Calculated properties

MgZnSe2 in P-4m2, Si on Se's site, an ordered alloy by HSE06 (remark: this charge state isn't settled) => distance from the Si atom to its nearest neighbour, Se (charge +4) 2.37 Å, displacement of the Si atom from the lattice site (charge +4) 2.31 Å, distance from the Si atom to its nearest neighbour, Zn (charge +2) 2.31 Å, displacement of the Si atom from the lattice site (charge +2) 1.96 Å, distance from the Si atom to its nearest neighbour, Zn (charge 0) 2.39 Å, displacement of the Si atom from the lattice site (charge 0) 0.20 Å
the reaction Ru(cyclo[C(CH2)CHCHCHCH])(MeCp)* → Ru(MeCp)* + cyclo[C(CH2)CHCHCHCH]* on Ru(0001) by harmonic transition-state theory on optB88-vdW//rev-vdW-DF2 (remark: the same calculation in rev-vdW-DF2 missed its lab check on barriers; an adsorbate's ring lies on the surface, and has nearly left its metal) => log10 of the forward rate constant in s⁻¹ (200 °C) 13.0, log10 of the forward rate constant in s⁻¹ (300 °C) 13.1, log10 of the forward rate constant in s⁻¹ (400 °C) 13.1
bare CoSi2(111), ending in a Si-Co-Si trilayer, surface Si atom (bonded to 3 Co and 3 Si, and to C of the adsorbate; level with the adsorbate-free surface's top heavy atom; one of 2 alike) beside reacted InMe3 (split into CH3In (on Co and Si), CH3 (on Co and Si) and CH3 (on Si)), coverage 0.91 per nm² by PBEsol ΔSCF on r²SCAN+rVV10 geometries (remark: its lab check passed, but had no case like this; other products may be lower) => core-level Si 2p3/2 binding energy (from the Fermi level, calibrated to one measured line) 99.28 eV, core-level Si 2p3/2 binding-energy shift (relative to the substrate's own line) -0.30 eV
reaction Al(CH3)2Cl* → Al(CH3)2* + Cl* on Al-terminated γ-TiAl(110) precovered with 17.5 Al per nm², surface cell area 1.37 nm² by harmonic transition-state theory on r²SCAN+rVV10//rev-vdW-DF2 (remark: the same calculation in rev-vdW-DF2 missed its lab check on clean surfaces' barriers; the slab's lower magnetic state isn't used; may be too fast, as any rise to the separated fragments isn't counted) => log10 of the reaction probability per collision from the gas (300 °C) 0.0